DFT results

Formula	Space group	System	Functional	Local spin population from Voronoi analysis [electrons]
monoclinic hafnium dioxide	No. 14	complex of a vacant oxygen site and a zirconium dopant on a hafnium site, charge +1, spin 1/2, on the O site with 3 Hf at a mean 2.08 Å, about C1 symmetry, nucleus: Hf with 6 O at 2.03 to 2.16 Å, 4.1 Å from the atom with the most spin	DD-PBE0 on HSE06 geometries	0.169